{"formula": "AlTa", "sg": "I41/amd", "xc": "optB88-vdW", "DOS near E_F (about ±0.2 eV) [states/eV per atom]": 0.576, "Fermi-surface average of v_F [10⁵ m/s]": 4.905}
{"formula": "Pt4Co5", "sg": "I4/mmm", "case": "(100) surface, 7.8 Å thick film", "xc": "HSE06", "remark": "doubtful: the cells may be in different spin or electronic states, so their differences needn't come from the stated change", "DOS near E_F (about ±0.2 eV) [states/eV per atom]": 0.300, "spin polarization P close to the Fermi level [%]": -21.59}
{"formula": "CeCu2Si2", "sg": "I4/mmm", "case": "(100) surface, 8.1 Å film", "xc": "r2SCAN+D3(BJ)+SOC", "DOS near E_F (about ±0.2 eV) [states/eV per atom]": 1.678}
{"formula": "Ru2PtNiAl4", "sg": "P4/mmm", "xc": "HSE06", "DOS near E_F (about ±0.2 eV) [states/eV per atom]": 0.196}
{"formula": "PdTa", "sg": "P4/mmm", "case": "(110) surface, 11.8 Å thick film", "xc": "PBEsol", "DOS near E_F (about ±0.2 eV) [states/eV per atom]": 0.891}
{"formula": "Pd5Au2Te", "sg": "I4/mmm", "case": "(100) surface, 8.1 Å film", "xc": "PBEsol", "DOS near E_F (about ±0.2 eV) [states/eV per atom]": 0.628}
{"formula": "Pt2NiGe4", "sg": "R-3m", "case": "(11-20) surface, 3.9 Å film", "xc": "HSE06", "DOS near E_F (about ±0.2 eV) [states/eV per atom]": 0.459}
{"formula": "SnAg4Au", "sg": "Amm2", "xc": "AM05", "DOS near E_F (about ±0.2 eV) [states/eV per atom]": 0.250}